PBE+D3(BJ) gives a neutral Hg_Mg center (5-fold site) in ordered Mg0.625Hg0.375 in #193 (supercell size: 32 atoms) a density of electronic states g(E) within roughly 0.4 eV on either side of the Fermi level of 0.287 states/eV per atom.
GGA-PBE gives a neutral Li_Mg center in Li3Mg2 in #2 (supercell size: 35 atoms) a density of electronic states g(E) within roughly 0.4 eV on either side of the Fermi level of 0.457 states/eV per atom.
r²SCAN gives a neutral Te vacancy (site 3 of 6) in a sheet of Mo4SSeTe6 (24-atom cell) a density of electronic states g(E) within roughly 0.4 eV on either side of the Fermi level of 0.336 states/eV per atom.
GGA-PBE gives C5HfTa4 in #12 a density of electronic states g(E) within roughly 0.4 eV on either side of the Fermi level of 0.281 states/eV per atom.
GGA-PBEsol gives a Pd_Ni center (next to 4 Co, 4 Fe and 4 Ni) in Co3Fe2Ni3 in #115 (dopant: Pd, 16.7%) a density of electronic states g(E) within roughly 0.4 eV on either side of the Fermi level of 0.832 states/eV per atom, a spin polarisation near the Fermi level of -53.56 %, a total spin magnetic moment of the cell of 24.38 μ_B and a maximum site-projected spin moment of 2.814 μ_B.
GGA-PBEsol predicts that Cs2Os4O11N in C2 (middle pair) has a density of electronic states g(E) within roughly 0.4 eV on either side of the Fermi level of 0.499 states/eV per atom and an E_int of the pair (< 0 for attraction) of 0.037 eV.
GGA-PBEsol gives N2TaW in #156 a density of electronic states g(E) within roughly 0.4 eV on either side of the Fermi level of 0.628 states/eV per atom.
GGA-PBEsol gives B2Nb2Ta in #127 a density of electronic states g(E) within roughly 0.4 eV on either side of the Fermi level of 0.299 states/eV per atom.
DFT-LDA gives a neutral V_Pt center in 1T-PtSe2 in #164 (supercell size: 27 atoms) a density of electronic states g(E) within roughly 0.4 eV on either side of the Fermi level of 0.301 states/eV per atom.
vdW-DF-C09 predicts that a Br_S center in PtSSe3Sn in #156 (site fraction 1/4) has a density of electronic states g(E) within roughly 0.4 eV on either side of the Fermi level of 0.167 states/eV per atom.
r²SCAN gives an Al_In center in InN4ScZr2 in #160 (site fraction 1/4) a density of electronic states g(E) within roughly 0.4 eV on either side of the Fermi level of 0.194 states/eV per atom.
optB86b-vdW predicts that IrPdGe in P4/nmm has a density of electronic states g(E) within roughly 0.4 eV on either side of the Fermi level of 0.685 states/eV per atom.
WC predicts that α-CTa2 in #164 has a density of electronic states g(E) within roughly 0.4 eV on either side of the Fermi level of 0.292 states/eV per atom.
vdW-DF-C09 predicts that Se2Te2VW in #187 has a density of electronic states g(E) within roughly 0.4 eV on either side of the Fermi level of 0.308 states/eV per atom, a spin polarisation near the Fermi level of -26.94 % and a maximum site-projected spin moment of 1.081 μ_B.
revPBE+D3(BJ) predicts that a Sn_Ga center in ordered Ga0.125Al0.875 in #65 (site fraction 1/4) has a density of electronic states g(E) within roughly 0.4 eV on either side of the Fermi level of 0.383 states/eV per atom.
PW91 gives Ta substituting for V in C15 HfV2 in Fd-3m (1 in 16) (remark: doubtful) a density of electronic states g(E) within roughly 0.4 eV on either side of the Fermi level of 1.776 states/eV per atom.
GGA-PBEsol predicts that a Pd_Mn center (8-fold site) in CoFe2Mn2 in #107 (site fraction 1/10) has a density of electronic states g(E) within roughly 0.4 eV on either side of the Fermi level of 1.197 states/eV per atom, a spin polarisation near the Fermi level of 29.05 %, a total spin magnetic moment of the cell of 42.95 μ_B and a maximum site-projected spin moment of 2.411 μ_B.
GGA-PBEsol gives Zn substituting for Al in GaAlNAs in P3m1 (25% Zn) a density of electronic states g(E) within roughly 0.4 eV on either side of the Fermi level of 0.109 states/eV per atom.
GGA-PBEsol gives a Ga_Sn center (next to 2 Si and 2 Sn) in ordered Si0.5Sn0.5 in #119 (dopant: Ga, 16.7%) a density of electronic states g(E) within roughly 0.4 eV on either side of the Fermi level of 0.188 states/eV per atom.
r²SCAN gives a Sb_Ge center (4-fold site) in CGe3 in #12 (dopant: Sb, 3.33%) a density of electronic states g(E) within roughly 0.4 eV on either side of the Fermi level of 0.095 states/eV per atom.
r2SCAN+rVV10 predicts that Co6Ge2Si4Zr in #156 (remark: doubtful: the average over energy may be far from the value at the Fermi level itself, and can even change the other way) has a density of electronic states g(E) within roughly 0.4 eV on either side of the Fermi level of 0.527 states/eV per atom.
GGA-PBEsol predicts that Zr3CuAu3Pb2 in P-62m has a density of electronic states g(E) within roughly 0.4 eV on either side of the Fermi level of 0.505 states/eV per atom.
GGA-PBEsol gives V substituting for Ti (next to 3 C and 3 N) in Ti2HfCN2 in P3m1 (12.5% V) a density of electronic states g(E) within roughly 0.4 eV on either side of the Fermi level of 0.367 states/eV per atom.
GGA-PBEsol gives a neutral N_i center in NiS in #164 (supercell size: 36 atoms) a density of electronic states g(E) within roughly 0.4 eV on either side of the Fermi level of 0.748 states/eV per atom.
SCAN predicts that CaCu5-type LaNi5 has a density of electronic states g(E) within roughly 0.4 eV on either side of the Fermi level of 0.794 states/eV per atom, a spin polarisation near the Fermi level of -50.24 % and a maximum site-projected spin moment of 0.454 μ_B.
GGA-PBEsol predicts that Ga4Ru3 in #2 ((100) biaxial strain, ε∥ = -0.5%) has a density of electronic states g(E) within roughly 0.4 eV on either side of the Fermi level of 0.717 states/eV per atom.
GGA-PBEsol predicts that Sb2Ti in #140 has a density of electronic states g(E) within roughly 0.4 eV on either side of the Fermi level of 0.414 states/eV per atom.
GGA-PBE predicts that AuPt in #123 has a density of electronic states g(E) within roughly 0.4 eV on either side of the Fermi level of 0.790 states/eV per atom.
GGA-PBEsol gives Ti substituting for Nb in Ta2NbN3 in P-6 (16.7% Ti) a density of electronic states g(E) within roughly 0.4 eV on either side of the Fermi level of 0.098 states/eV per atom.
GGA-PBEsol predicts that a P_C center (site 2 of 3) in C3HfTa2 in #164 (dopant: P, 5.56%) has a density of electronic states g(E) within roughly 0.4 eV on either side of the Fermi level of 0.282 states/eV per atom.
GGA-PBEsol gives Mo3N4V in #194 a density of electronic states g(E) within roughly 0.4 eV on either side of the Fermi level of 0.482 states/eV per atom.
PBE+D3(BJ) gives Hf3S3SeTe2 in #12 a density of electronic states g(E) within roughly 0.4 eV on either side of the Fermi level of 0.226 states/eV per atom and a ΔH_mix relative to HfSSe (P-3m1) and HfSTe (P-3m1) of 5.730 meV per atom.